First-principles data

Task: estimate the HSE06 result for SrHf(BO₃)₂ [P3̄1c, No. 163].
Answer: calculated band gap 7.0 eV

Task: estimate the HSE06 result for Ca2TeSe [R-3m].
Answer: calculated band gap 2.3 eV

Task: estimate the r2SCAN+rVV10 result for Ta₆Ni₃₀Cu₆TlTe₆ [Cmmm, No. 65].
Answer: calculated band gap 0.0 eV

Q: What does HSE06 give for GaC2H6TeI [P1]?
A: The calculated band gap is 2.1 eV.

Q: What does r2SCAN give for HfMo [Fd3̄m, No. 227]?
A: The calculated band gap is 0.0 eV.

Q: What does r2SCAN give for Co₉Ge₂Si [Immm, No. 71]?
A: The calculated band gap is 0.0 eV.

As measured, AlP (zincblende, F-43m) has a band gap of 2.45 eV (298 K, indirect).
Task: estimate the HSE06 result for AlP [Pbam, No. 55].
Answer: calculated band gap 1.8 eV

Q: What does r2SCAN+rVV10 give for ordered In₀.₅Ga₀.₅Te [Pnma, No. 62]?
A: The calculated band gap is 0.6 eV.